Calculations on Ca2NpTcN5 (Cmc21) with r2SCAN shifted to the HSE06 gap yield a computed optical absorption onset relative to Eg of 0.05 eV, an energy at which direct absorption first reaches 10 per micrometre of 1.12 eV, an α at 589 nm (direct transitions only) of 20 per μm and a η_max of an ideal 0.5 μm thick solar cell (direct transitions only) of 30.4 %. Calculations on BaCuAgGe2 (I-4m2) with r²SCAN yield an interband ε2 at 3 eV of 10 and an interband ε2 at 5 eV of 7.2. With r²SCAN, we obtain for TiNb2Mo3 (Cmmm) an elastic modulus c44 of 33.5 GPa, an elastic modulus c55 of 27.3 GPa and an elastic modulus c66 of 84.6 GPa. With r2SCAN shifted to the HSE06 gap, we obtain for Cs1 I1 O6 V1 (P312, no. 149) a refractive index perpendicular to the c axis at 589 nm of 2.04 and a refractive index along the c axis at 589 nm of 1.80. Calculations on Ba2 Sb6 Sn3 (Pnma, no. 62) with r2SCAN+rVV10 yield an electron density-of-states effective mass of 0.59 m0, an effective density of states for electrons at T = 300 K of 1.1e+19 cm⁻³, an energy offset of the second conduction band from the first of 0.00 eV, a mh* of 0.93 m0, a valence-band density-of-states effective mass of 1.2 m0 and an effective density of states for holes at T = 300 K of 3.4e+19 cm⁻³. Calculations on scandium orthovanadate (P2/c, no. 13) with r²SCAN yield a Pugh's ductility index (B/G) of 3.57, a longitudinal sound velocity of 7.08 km/s, a transverse sound velocity of 3.20 km/s, an average elastic wave velocity vm of 3.61 km/s, a θ_Debye of 495 K and an amorphous limit of the lattice thermal conductivity of 1.6 W/(m K). Calculations on B1 Se1 Zr2 (R-3m, no. 166) with r²SCAN yield a real part ε1 of the complex permittivity for 633 nm light of 8.2 and an optical dielectric constant (imaginary part, 633 nm) of 11. Calculations on B2 Mn1 Ta2 (P4/mbm, no. 127) with r²SCAN yield a Ta 5d projected DOS at the Fermi level (states/eV per Ta atom) of 0.41, a Mn 3d projected DOS at the Fermi level (states/eV per Mn atom) of 0.92 and a B 2p projected DOS at the Fermi level (states/eV per B atom) of 0.089. Calculations on Al9 Ni3 Y2 (C2/c, no. 15) with r²SCAN yield a Bader partial charge averaged over Y sites of 1.40 e, a Bader partial charge averaged over Ni sites of -3.00 e and a Bader partial charge averaged over Al sites of 0.69 e. With r²SCAN, we obtain for ScZrV2Sb2 (I4mm) an electron occupation of the 5s subshell per antimony atom of 1.5, an occupied Sb 5s band centre relative to EF of -10.58 eV, an electron occupation of the 5p subshell per antimony atom of 3.8 and an occupied Sb 5p band centre relative to EF of -3.93 eV. Calculations on C12H8CuN8NiO4 (C2/c, no. 15) with r2SCAN+rVV10 yield a distance between the nearest nickel and nitrogen atoms of 2.07 angstrom. Calculations on Ca1 Co1 P1 (P213, no. 198) with r²SCAN yield a volume per atom of 17.4 A^3/atom.